Calculated properties

| formula | space group | case | functional | result |
|---|---|---|---|---|
| FeCo₄ | No. 187 | point defect Ni_{Fe}, x_Ni = 16.7% | DFT (PBEsol) | density of states N(E) averaged over approximately EF ± 0.4 eV 1.187 states/eV per atom; spin polarization ratio near the Fermi energy -28.55 %; total spin moment ms of the cell 49.46 μ_B; largest atomic spin magnetic moment 2.428 μ_B |
| Ba₂CaCu₂ZnO₆ | No. 123 | - | EV93 | density of states N(E) averaged over approximately EF ± 0.4 eV 0.127 states/eV per atom |
| In₃Te₄ | No. 215 | - | r2SCAN meta-GGA | density of states N(E) averaged over approximately EF ± 0.4 eV 0.527 states/eV per atom |
| Ti₅Ta₂Nb | No. 42 | point defect Ta_{Nb}⁰, 32-atom simulation cell | HSE06 hybrid DFT | density of states N(E) averaged over approximately EF ± 0.4 eV 0.879 states/eV per atom |